| formula | system | method | remark | result |
|---|---|---|---|---|
| stack of monoclinic ZrO2(010) between TiN(001) electrodes with 5.5 more O per nm² | interface number 1 | DFT (r2SCAN) | one small model of the interface | Ti–O bond density at the electrode/oxide interface 15.7 per nm²; average length of interfacial Ti-O bonds between electrode and oxide 1.95 Å |
| dissociative electron attachment to gas-phase SO<sub>2</sub>(OH) forming OH⁻ and SO<sub>2</sub> | - | B2GP-PLYP-D3(BJ)//ωB97X-D3(BJ) | not checked against measurements | thermodynamic threshold (T = 0 K) -0.65 eV |
| a-Si<sub>3</sub>N<sub>4</sub> slab terminated by NH<sub>2</sub> (4.3 nm⁻²) and NH (4.3 nm⁻²) | reaction N-H* + Hf(NMe2)4 → N-Hf(NMe2)3* + HNMe2 (Hf(NMe2)4 = tetrakis(dimethylamido)hafnium) at a full inhibitor layer of hexafluoroacetylacetone (enol) (bound by Hhfac + NH2* → C5HO2F6* + NH3; 1.7 per nm²), less one molecule per cell,, slab cell with a surface area of 1.16 nm² | r2SCAN+rVV10 | one patch of a glass that a learned potential made; the slab has a lower form | Bader charge on the reacting H atom in the transition state 0.48 e; Bader charge on the reacting Hf atom in the transition state 2.44 e |
| the aqueous equilibrium [Ga(H2O)6]³⁺ + NH3 ⇌ [Ga(NH3)(H2O)5]³⁺ + H2O | - | LC-ωPBE-D3(BJ)/SMD//B3LYP-D4 with no outer waters | the same calculation in ωB97M-V/SMD missed its lab check; the method's mean absolute error on like measurements is 8.8 log units | log10 K<sub>assoc</sub> at T = 25 °C 8.6 |